crystal & symmetry & system & method & remark & result \\
\hline
ZnPS$_3$ & R$\bar{3}$, no. 148 & two-dimensional crystal, 4-layer & SevenNet-l3i5+D3(BJ) (machine-learned potential) & - & cleavage energy E$_{cl}$ 0.3 J/m2 \\
(101) MgLa$_3$Y$_2$ surface & P4/mmm, no. 123 & d$_{slab}$ = 10.6 Å & PBEsol & - & ⟨d$_{NN}$⟩ 3.363 angstrom; separation of the film's two opposite outermost atomic planes 8.934 angstrom; min. internuclear distance 3.182 angstrom \\
(010) Ti$_2$Ru surface & Cmcm, no. 63 & d$_{slab}$ = 19.8 Å & r²SCAN+D3(BJ)-ATM & - & mean density of states in a window of roughly ±0.2 eV centred on E$_F$ 0.921 states/eV per atom \\
Cu$_2$HfSe$_3$ & P2$_1$/m, no. 11 & - & PET-OMat-S+D3(BJ) (machine-learned potential) & - & atomic volume 20 Å^3/atom \\
(100) Cs$_2$IrClBr$_5$ surface & I4mm, no. 107 & d$_{slab}$ = 14.7 Å & HSE06 & - & maximum atom-resolved spin moment 0.679 μB \\
MgCN$_2$ & R$\bar{3}$m, no. 166 & Pt at the Mg position (Pt$_{Mg}$), sublattice concentration 1/16 & r2SCAN & - & substitution energy E$_{sub}$ 5.6 eV \\
BaMg2As2O8 & R-3 & neutral Xe interstitial, 52-atom cell & r2SCAN & - & maximum change in position of a host atom 1.765 angstrom \\
UB$_2$O$_6$ & C2/c, no. 15 & - & HSE06+D3(BJ) & doubtful: differences from other cells or methods may come from unequal k-meshes, smearings or other settings & hole effective mass (harmonic mean over directions) 7.761 m0 \\